Computed values

YFe2Ga (Pmma, no. 51) | DFT (r2SCAN) | shortest Fe–Fe distance: 2.43 Å | shortest Fe–Ga bond length: 2.54 Å | shortest Y–Fe bond length: 2.86 Å
Y2Ga7 (P-3m1, no. 164) | DFT (r2SCAN) | real part ε_1 of the complex permittivity for 633 nm light: -8.0 | imaginary relative permittivity (2nk) at 633 nm: 30
Sc2Pd3Sn (P-3m1) | DFT (r2SCAN) | mean atomic volume: 18 Å³ per atom
hR24-tungsten triboride | DFT (r2SCAN) | W-5d N(E_F) per eV per W atom: 0.18 | B-2p N(E_F) per eV per B atom: 0.052
TlCl4 (C2/m, no. 12) | DFT (r2SCAN) | non-SOC r2SCAN band gap: 2.13 eV
HfNi15Zn4 (P4/mmm, no. 123) | DFT (r2SCAN) | mean atomic volume: 11 Å³ per atom
Ag6Mo2O7ClF3 (P3m1, no. 156) | DFT (r2SCAN) | energy separation between the two highest valence bands: 0.18 eV
Rb2InWF6 (Fm-3m, no. 225) | r2SCAN+U | magnitude of the W spin magnetic moment with spin-orbit coupling: 1.48 μB
BaPtSi (P21/c, no. 14) | DFT (r2SCAN) | average Bader charge of Ba: 1.29 e | average Bader charge of Pt: -1.76 e | average Bader charge of Si: 0.47 e
PdCl3 (C2/c) | DFT (r2SCAN) | number of electrons in occupied 4d states per Pd atom: 8.5 | centre of gravity of the occupied Pd 4d states with respect to the top of the valence band: -2.97 eV | number of electrons in occupied 3p states per Cl atom: 5.3 | centre of gravity of the occupied Cl 3p states with respect to the top of the valence band: -2.46 eV
La6Mg5Zn (Cmmm, no. 65) | DFT (r2SCAN) | absorptive part of the interband relative permittivity at 0.5 eV: 38 | absorptive part of the interband relative permittivity at 0.75 eV: 29 | absorptive part of the interband relative permittivity at 1 eV: 33 | absorptive part of the interband relative permittivity at 1.25 eV: 35 | absorptive part of the interband relative permittivity at 1.5 eV: 29 | absorptive part of the interband relative permittivity at 2 eV: 18
Y2Ni2Ir (C2/c, no. 15) | DFT (r2SCAN) | average interband contribution to Im(ε) in the 800–2500 nm range: 42
CaIn2CrF6 (Pmmn, no. 59) | r2SCAN+U | EFG V_zz (Ca): -1.40 ×10²¹ V/m² | EFG asymmetry parameter η at the Ca site: 0.65 | absolute value of the nuclear quadrupole coupling constant of calcium: 1.38 MHz | highest ν_NQR(Ca): 0.283 MHz | EFG V_zz (In): -10.4 ×10²¹ V/m² | EFG asymmetry parameter η at the In site: 0.12
Sc8Sn2Te (C2/m, no. 12) | DFT (r2SCAN) | number of electrons in occupied 5s states per Te atom: 1.7 | normalized first moment of the occupied Te 5s projected density of states about E_F: -12.93 eV | number of electrons in occupied 5p states per Te atom: 4.6 | normalized first moment of the occupied Te 5p projected density of states about E_F: -4.71 eV
Ta4V2C3As3 (C2/c, no. 15) | DFT (r2SCAN) | magnitude of the V spin magnetic moment with spin-orbit coupling: 0.62 μB
C11H11BrS3Si (P-1, no. 2) | r2SCAN+rVV10 | average Bader charge of Si: 2.94 e | average Bader charge of C: -0.39 e | average Bader charge of H: 0.04 e | average Bader charge of S: 0.32 e | average Bader charge of Br: -0.07 e
GaCr3S6 (P3m1, no. 156) | DFT (r2SCAN) | K_0: 76 GPa
LaPd8Bi2 (Immm, no. 71) | DFT (r2SCAN) | resistivity–mean free path product along the worst axis: 37.4 ×10⁻¹⁶ Ω m²
NbW3 (Immm, no. 71) | DFT (r2SCAN) | shortest W–W distance: 2.75 Å | shortest Nb–W bond length: 2.77 Å
NbCo3 (P63/mmc) | DFT (r2SCAN) | density of states at the Fermi level: 0.63 per eV per atom
C17H21NO (P-1) | r2SCAN+rVV10 | average Bader volume of C: 8.7 Å3 | average Bader volume of H: 6.5 Å3 | average Bader volume of O: 17.2 Å3 | average Bader volume of N: 10.9 Å3
Ta4Ir (I4/m, no. 87) | DFT (r2SCAN) | absorptive part of the interband relative permittivity at 0.5 eV: 120 | absorptive part of the interband relative permittivity at 0.75 eV: 68 | absorptive part of the interband relative permittivity at 1 eV: 54 | absorptive part of the interband relative permittivity at 1.25 eV: 44 | absorptive part of the interband relative permittivity at 1.5 eV: 33 | absorptive part of the interband relative permittivity at 2 eV: 27
cubic TiS2 (Fd-3m) | DFT (r2SCAN) | absorptive part of the interband relative permittivity at 3 eV: 5.3 | absorptive part of the interband relative permittivity at 5 eV: 9.4
Fe2Ni5Rh5 (C2/m, no. 12) | DFT (r2SCAN) | magnetic polarization J: 1.14 T | Fermi-level spin polarization: -29 %
platinum monoboride (R-3m, no. 166) | DFT (r2SCAN) | EFG V_zz (B): -0.69 ×10²¹ V/m² | EFG asymmetry parameter η at the B site: 0.00 | absolute value of the nuclear quadrupole coupling constant of boron: 0.682 MHz | highest ν_NQR(B): 0.341 MHz
K4VS4 (P42/nmc, no. 137) | r2SCAN+rVV10 | shortest V–S bond length: 2.22 Å | shortest K–S bond length: 3.19 Å
Ti4RhBi2 (I4/mcm, no. 140) | DFT (r2SCAN) | DOS at E_F with SOC: 0.41 per eV per atom
MgWB4 (Immm) | DFT (r2SCAN) | absorptive part of the interband relative permittivity at 3 eV: 7.8 | absorptive part of the interband relative permittivity at 5 eV: 9.2
La4IrSe3 (Cmmm, no. 65) | r2SCAN+rVV10 | average Bader charge of La: 1.57 e | average Bader charge of Ir: -2.06 e | average Bader charge of Se: -1.41 e
vanadyl arsenate (Pna21, no. 33) | DFT (r2SCAN) | EFG V_zz (V): -4.02 ×10²¹ V/m² | EFG asymmetry parameter η at the V site: 0.79 | absolute value of the nuclear quadrupole coupling constant of vanadium: 5.06 MHz | highest ν_NQR(V): 1.01 MHz | EFG V_zz (As): -6.61 ×10²¹ V/m² | EFG asymmetry parameter η at the As site: 0.75
MoPd14Cu (P4/mmm) | DFT (r2SCAN) | real part ε_1 of the complex permittivity for 633 nm light: -19 | imaginary relative permittivity (2nk) at 633 nm: 23
Rb2K2BeAs2 (R-3m, no. 166) | hybrid DFT (HSE06) | calculated electronic band gap: 1.4 eV